Computed values

Tl2AlF5 (Cmcm) was studied in r²SCAN, where its dν/dP of the highest-wavenumber mode equals 6.4 cm-1/GPa, its mode Grüneisen parameter γ(ω_max) equals 0.31 and its bulk modulus equals 29 GPa.